Q: What does r2SCAN+rVV10 give for Cs2CoCrS4 [#70]?
A: The net moment is 0.12 μB/atom.

Task: estimate the HSE06 hybrid DFT result for NaCoRuCl6 [C2].
Answer: sizes of the largest moments within atomic spheres (Co) 2.68 μB and sizes of the largest moments within atomic spheres (Ru) 0.74 μB

Q: What does r2SCAN meta-GGA give for C15 UIr2?
A: The colour CIELAB (L*) is 83, the colour CIELAB (a*) is 0.00, the colour CIELAB (b*) is 3 and the colour CIELAB (C*) is 3.

Task: estimate the r2SCAN meta-GGA result for Sc5Pd4In [#123].
Answer: reflectance (450 nm) 27 %, reflectance (550 nm) 43 %, reflectance (633 nm) 52 % and reflectance (650 nm) 53 %

Task: estimate the r2SCAN+rVV10 result for K2AcBiS4 [#10].
Answer: distance to the next valence band 0.35 eV

Q: What does r2SCAN+rVV10 give for LuTeCl [#59]?
A: The electron mass within layers is 0.79 m_e, the electron density of states mass is 1.7 m_e, the effective density of conduction states at 300 K is 5.5e+19 per cm³, the distance to the next conduction band is 0.00 eV, the hole mass is 0.43 m_e and the hole mass within layers is 0.29 m_e.

Q: What does r2SCAN meta-GGA give for MgCo2 [#194]?
A: The volume is 13.2 Å³/atom.

Q: What does r2SCAN+U give for ZnV4(PO4)6 [#2]?
A: The mean Bader charge (Zn) is 1.48 e, the mean Bader charge (V) is 2.30 e, the mean Bader charge (P) is 3.89 e and the mean Bader charge (O) is -1.42 e.

Q: What does r2SCAN+rVV10 give for KTl2AcBr6 [P21/c]?
A: The field gradient Vzz (K) is 0.91 ×10²¹ V/m², the field gradient's asymmetry (K) is 0.15, the quadrupole coupling size (K) is 1.33 MHz, the highest NQR line (K) is 0.667 MHz, the field gradient Vzz (Tl) is 5.79 ×10²¹ V/m² and the field gradient's asymmetry (Tl) is 0.62.

Task: estimate the HSE06 hybrid DFT result for Y2SnF8 [#12].
Answer: calculated least direct gap 6.14 eV, calculated band gap with spin-orbit coupling 6.04 eV and calculated least direct gap with spin-orbit coupling 6.07 eV

Task: estimate the r2SCAN meta-GGA result for K4TlY3O8 [#166].
Answer: mean electron mass 0.42 m_e

Q: What does r2SCAN meta-GGA give for Pd5Bi3 [#63]?
A: The permittivity at 633 nm (ε1) is -7.2 and the permittivity at 633 nm (ε2) is 20.